First-principles data

ordered Mg0.75Zn0.25O (space group Cmmm, No. 65), +3.6% biaxial strain in the (001) plane, other dimensions held | r²SCAN | average nearest-neighbour interatomic distance 2.142 Å | minimum first-shell distance around Mg 2.127 Å | longest Mg–neighbour distance in the first coordination sphere 2.184 Å
MgCd2S2Se (space group I-4m2, No. 119), +2.4% biaxial strain in the (001) plane, other dimensions held | r²SCAN | average nearest-neighbour interatomic distance 2.564 Å | minimum first-shell distance around Mg 2.505 Å | longest Mg–neighbour distance in the first coordination sphere 2.505 Å